An As-on-O substitution in indium gallium zinc oxide (space group R3m) (ordered cell, site: O (nearest neighbors 1 Ga, 3 Zn), charge state: -1, defect conc.: 1e20 cm^-3, carrier scattering excluded) was studied in PBEsol (partly with r2SCAN force constants) + T-matrix and Boltzmann transport (remark: the same calculation in r2SCAN missed its lab check on dopants that give free carriers; the change in the bonds probably reaches beyond the atoms calculated; the real, disordered material conducts heat much less well), where its average mass-only phonon-defect scattering rate at 0.5 THz equals 0.0047 ns⁻¹, its average mass-only phonon-defect scattering rate at 1 THz equals 0.082 ns⁻¹, its average mass-only phonon-defect scattering rate at 1.5 THz equals 0.50 ns⁻¹, its average mass-only phonon-defect scattering rate at 2 THz equals 2.3 ns⁻¹, its average mass-only phonon-defect scattering rate at 3 THz equals 17 ns⁻¹ and its average mass-only phonon-defect scattering rate at 4 THz equals 21 ns⁻¹.